RPBE predicts that diffusion of the pair of substitutional Mo and a vacancy on Ni sites along the Σ5 (310)[001] symmetric tilt grain boundary in CsCl-type NiAl (remark: not checked against measurements) has a ΔE$_{seg}$ (reference: same defect in bulk NiAl, negative = segregation favored) of -0.91 eV.